half-Heusler titanium cobalt antimonide, +1.5% biaxial strain parallel to (001), zero out-of-plane strain
functional: PET-MAD-S 1.6 (machine-learned potential)
total energy per atom referenced to zero strain: 7.624 meV per atom
⟨σ∥⟩ (tension positive): 4.777 GPa

NaZn2GaO4 (I-42m, tetragonal), ε_biax = +2% in the (110) plane
functional: CHGNet 0.3.0 (machine-learned potential)
total energy per atom referenced to zero strain: 4.109 meV per atom
⟨σ∥⟩ (tension positive): 2.516 GPa

Pb6SSe5 (C2/m), +1% biaxial strain in the (100) plane, other dimensions held
functional: GGA-PBEsol
total energy per atom referenced to zero strain: 2.074 meV per atom
⟨σ∥⟩ (tension positive): 1.163 GPa

InGaAl3P5 (Imm2, orthorhombic), +1% biaxial strain parallel to (001), zero out-of-plane strain
functional: GFN1-xTB (tight binding)
total energy per atom referenced to zero strain: 2.154 meV per atom
⟨σ∥⟩ (tension positive): 1.495 GPa

Cd4HgSSe4 (R3m, rhombohedral), +1.6% biaxial strain parallel to (0001), zero out-of-plane strain
functional: GGA-PBEsol
total energy per atom referenced to zero strain: 5.187 meV per atom
⟨σ∥⟩ (tension positive): 1.822 GPa

ceria (cerium(IV) oxide), +1.5% biaxial strain parallel to (111), zero out-of-plane strain
functional: LAK
total energy per atom referenced to zero strain: 6.154 meV per atom
⟨σ∥⟩ (tension positive): 5.442 GPa

4H-elemental silver, +2.4% strain along [11-20], no Poisson relaxation
functional: GFN1-xTB (tight binding)
total energy per atom referenced to zero strain: 4.389 meV per atom
uniaxial stress (tension positive): 2.983 GPa

K2NaIrH6 (Fm-3m, cubic), ε_biax = -0.8% in the (110) plane
functional: PET-MAD-S 1.6 (machine-learned potential)
total energy per atom referenced to zero strain: 0.353 meV per atom
⟨σ∥⟩ (tension positive): -0.564 GPa

Hg2Mg4SeTe5 (P3m1, trigonal), -1.6% uniaxial strain parallel to [11-20]
functional: PET-OMat-S (machine-learned potential)
total energy per atom referenced to zero strain: 0.954 meV per atom
uniaxial stress (tension positive): -0.561 GPa

InAlPSb (R3m, rhombohedral), +2.4% uniaxial strain parallel to [1-100]
functional: r²SCAN
total energy per atom referenced to zero strain: 3.874 meV per atom
uniaxial stress (tension positive): 1.922 GPa

ordered Sn0.8Ge0.2Te (I4, tetragonal), +2.25% shear, axes [100] and [001]
functional: GGA-PBEsol
total energy per atom referenced to zero strain: 0.582 meV per atom
shear stress τ: 0.291 GPa

cadmium carbodiimide (CdCN2) (R-3m, rhombohedral), +0.75% uniaxial strain parallel to [11-20]
functional: r2SCAN+rVV10
total energy per atom referenced to zero strain: 0.191 meV per atom
uniaxial stress (tension positive): 0.624 GPa

Mg2Zn2SSe3 (P3m1, trigonal), -1% uniaxial strain parallel to [11-20]
functional: SevenNet-0 (machine-learned potential)
total energy per atom referenced to zero strain: 0.415 meV per atom
uniaxial stress (tension positive): -0.545 GPa

Al3Ga2Sb2As3 (Cm, monoclinic), +1% biaxial strain parallel to (001), zero out-of-plane strain
functional: GGA-PBEsol
total energy per atom referenced to zero strain: 2.287 meV per atom
⟨σ∥⟩ (tension positive): 1.432 GPa

MgCd5Te6 (C222, orthorhombic), +1.5% shear, axes [010] and [001]
functional: AM05
total energy per atom referenced to zero strain: 0.438 meV per atom
shear stress τ: 0.274 GPa

magnesium orthovanadate (Mg3V2O8) (Cmce, orthorhombic), ε_biax = -1% in the (001) plane
functional: r²SCAN
total energy per atom referenced to zero strain: 1.644 meV per atom
⟨σ∥⟩ (tension positive): -2.432 GPa